| Crystal | System | Method | Remark | Result |
|---|---|---|---|---|
| low-density amorphous InGaZnO4 (5.53 g/cm³) | O atom (bonded to 2 In, 1 Ga and 1 Zn at 1.87 to 2.41 Å), defect-free quenched configuration #4 | r2SCAN with semicore states | such values missed their lab check; a learned potential made the glass | NQCC C_Q for ¹⁷O -2.36 MHz |
| amorphous Ga-Zn oxide (Ga:Zn = 5:1) | O atom (bonded to 3 Ga; 2.11 Å from the defect) at interstitial H (charge +1; as a hydroxyl; nearest metals Ga at 2.4 Å, Zn at 2.4 Å, Ga at 2.6 Å, Ga at 3.1 Å and Ga at 3.2 Å) | HSE06 on r2SCAN geometries | such values missed their lab check; a learned potential made the glass | NQCC C_Q for ¹⁷O 5.43 MHz |
| a-In–Ga–Zn–O with cation ratio In:Ga:Zn = 1:3:2 | O atom (bonded to 2 In and 1 Zn; 3.00 Å from the defect) at an O vacancy (charge +2; the missing O was bonded to 1 In, 1 Ga and 2 Zn; nearest metals In at 2.4 Å, Zn at 2.5 Å, Zn at 2.8 Å, Ga at 3.0 Å and Ga at 3.3 Å) | HSE06 on r2SCAN geometries | such values missed their lab check; a learned potential made the glass | NQCC C_Q for ¹⁷O -5.29 MHz |
| amorphous oxide of Ga and Zn in the atomic ratio 2:1 | O atom (bonded to 2 Ga and 1 Zn; 3.58 Å from the defect) at interstitial H (charge -1; as a hydroxyl; nearest metals Ga at 2.4 Å, Zn at 2.4 Å, Ga at 2.7 Å, Ga at 2.9 Å and Ga at 2.9 Å) | DFT-r2SCAN | such values missed their lab check; a learned potential made the glass; metals trap two of the electrons, and in HSE06 such forms are almost never as stable as charge +1; includes a lasting rearrangement of the glass; the sign means little, as η is near 1 | NQCC C_Q for ¹⁷O -5.58 MHz; quadrupolar asymmetry 0.92 |
| amorphous Ga2O3 | O atom (bonded to 3 Ga at 1.87 to 1.94 Å), defect-free, quenched sample 2 | r2SCAN with semicore states | such values missed their lab check; a learned potential made the glass | NQCC C_Q for ¹⁷O 5.99 MHz |
| amorphous oxide of In and Zn in the atomic ratio 1:5 | O atom (bonded to 1 In and 3 Zn at 1.96 to 2.22 Å), defect-free quenched configuration #1 | HSE06 on r2SCAN geometries | such values missed their lab check; a learned potential made the glass | NQCC C_Q for ¹⁷O 1.36 MHz |
| a-In–Ga–Zn–O with cation ratio In:Ga:Zn = 2:1:1 | O atom (bonded to 2 In and 1 Ga at 1.83 to 2.18 Å), defect-free quenched configuration #4 | r2SCAN with semicore states | such values missed their lab check; a learned potential made the glass | NQCC C_Q for ¹⁷O 3.95 MHz |
| a-In–Ga–Zn–O with cation ratio In:Ga:Zn = 1:2:1 | O atom (bonded to 2 In, 1 Ga and 1 Zn at 1.93 to 2.32 Å), defect-free quenched configuration #3 | LAK on r2SCAN geometries | such values missed their lab check; a learned potential made the glass | NQCC C_Q for ¹⁷O 2.85 MHz |
| amorphous In-Ga-Zn oxide (In:Ga:Zn = 3:2:1) | O atom (bonded to 2 In, 1 Ga and 1 Zn; 2.72 Å from the defect) at an O vacancy holding one H (charge +1; as H on metal; the missing O was bonded to 3 In and 1 Ga; nearest metals Ga at 2.1 Å, In at 2.2 Å, In at 2.3 Å, In at 2.6 Å and Zn at 3.6 Å) | LAK on r2SCAN geometries | such values missed their lab check; a learned potential made the glass | NQCC C_Q for ¹⁷O -2.92 MHz |
| a-In–Ga–Zn–O with cation ratio In:Ga:Zn = 2:1:2 | O atom (bonded to 1 In and 3 Zn at 1.95 to 2.12 Å), defect-free quenched configuration #4 | HSE06 on r2SCAN geometries | such values missed their lab check; a learned potential made the glass | NQCC C_Q for ¹⁷O 4.69 MHz |
| a-In–Ga–Zn–O with cation ratio In:Ga:Zn = 5:1:3 | O atom (bonded to 2 In and 2 Zn; 3.57 Å from the defect) at interstitial H (charge -1; as a hydroxyl; nearest metals Ga at 2.4 Å, Ga at 2.6 Å, Zn at 2.6 Å, In at 2.7 Å and In at 2.8 Å) | DFT-r2SCAN | such values missed their lab check; a learned potential made the glass; it may ionize in a larger cell; metals trap two of the electrons, and in HSE06 such forms are almost never as stable as charge +1; includes a lasting rearrangement of the glass | NQCC C_Q for ¹⁷O 2.59 MHz; quadrupolar asymmetry 0.73 |
| a-In–Ga–Zn–O with cation ratio In:Ga:Zn = 2:2:1 | O atom (bonded to 3 In and 1 Ga; 2.76 Å from the defect) at interstitial H (charge +1; as a hydroxyl; nearest metals Ga at 2.4 Å, Ga at 2.4 Å, In at 2.9 Å, In at 3.1 Å and Ga at 3.1 Å) | HSE06 on r2SCAN geometries | such values missed their lab check; a learned potential made the glass | NQCC C_Q for ¹⁷O 2.94 MHz |
| amorphous oxide of In and Ga in the atomic ratio 3:1 | O atom (bonded to 2 In and 1 Ga; 2.35 Å from the defect) at an O vacancy holding one H (charge +1; as H on metal; the missing O was bonded to 3 In and 1 Ga; nearest metals Ga at 1.7 Å, In at 2.2 Å, In at 2.5 Å, Ga at 3.3 Å and In at 3.4 Å) | HSE06 on r2SCAN geometries | such values missed their lab check; a learned potential made the glass | NQCC C_Q for ¹⁷O 5.95 MHz |
| amorphous In-Ga-Zn oxide (In:Ga:Zn = 1:3:6) | O atom (bonded to 1 Ga and 2 Zn; 3.22 Å from the defect) at an O vacancy (charge +2; the missing O was bonded to 2 Ga and 2 Zn; nearest metals Zn at 2.4 Å, Ga at 2.4 Å, Zn at 2.5 Å, Ga at 3.0 Å and Zn at 3.1 Å) | HSE06 on r2SCAN geometries | such values missed their lab check; a learned potential made the glass | NQCC C_Q for ¹⁷O 5.09 MHz |
| amorphous In-Ga-Zn oxide (In:Ga:Zn = 5:1:6) | O atom (neighbours Ga at 1.86 Å (which has 4 O), In at 2.12 Å (5 O), In at 2.28 Å (6 O), In at 2.47 Å (5 O); 2.33 Å from the defect) at interstitial H (charge -1; as H on metal; nearest metals In at 1.9 Å, Zn at 1.9 Å, Zn at 2.4 Å, In at 2.5 Å and Ga at 3.2 Å) | HSE06 on r2SCAN geometries | such values missed their lab check; a learned potential made the glass; usually not the lowest form at this charge | NQCC C_Q for ¹⁷O 4.81 MHz; quadrupolar asymmetry 0.35 |
| a-In–Ga–Zn–O with cation ratio In:Ga:Zn = 3:1:2 | O atom (bonded to 3 In and 1 Zn; 3.88 Å from the defect) at an O vacancy holding two H (charge +2; as one H on metal and a hydroxyl; the missing O was bonded to 2 In and 1 Ga; nearest metals Ga at 1.8 Å, In at 2.2 Å, In at 2.4 Å, Ga at 3.4 Å and Zn at 3.5 Å) | DFT-r2SCAN | such values missed their lab check; a learned potential made the glass | NQCC C_Q for ¹⁷O -2.42 MHz; quadrupolar asymmetry 0.45 |
| a-In–Ga–Zn–O with cation ratio In:Ga:Zn = 10:1:1 | O atom (bonded to 3 In and 1 Zn; 2.22 Å from the defect) at an O vacancy (charge +2; the missing O was bonded to 3 In; nearest metals In at 2.3 Å, In at 2.5 Å, In at 3.0 Å, In at 3.2 Å and In at 3.5 Å) | LAK on r2SCAN geometries | such values missed their lab check; a learned potential made the glass | NQCC C_Q for ¹⁷O 2.67 MHz |
| amorphous oxide of In and Zn in the atomic ratio 1:1 | O atom (bonded to 2 In and 2 Zn at 1.97 to 2.40 Å), defect-free quenched configuration #2 | r2SCAN with semicore states | such values missed their lab check; a learned potential made the glass | NQCC C_Q for ¹⁷O 3.69 MHz |
| amorphous In-Ga oxide (In:Ga = 1:2) | O atom (bonded to 3 Ga; 3.03 Å from the defect) at an O vacancy (charge 0; the missing O was bonded to 1 In and 2 Ga; nearest metals Ga at 1.6 Å, Ga at 1.7 Å, In at 2.2 Å, In at 3.3 Å and Ga at 3.5 Å) | LAK on r2SCAN geometries | such values missed their lab check; a learned potential made the glass | NQCC C_Q for ¹⁷O 5.62 MHz |
| a-In–Ga–Zn–O with cation ratio In:Ga:Zn = 4:1:1 | O atom (bonded to 3 In and 1 Zn; 2.68 Å from the defect) at an O vacancy holding one H (charge +1; as H on metal; the missing O was bonded to 3 In and 1 Ga; nearest metals In at 2.1 Å, Ga at 2.2 Å, In at 2.3 Å, In at 2.7 Å and Zn at 3.0 Å) | HSE06 on r2SCAN geometries | such values missed their lab check; a learned potential made the glass | NQCC C_Q for ¹⁷O 2.34 MHz |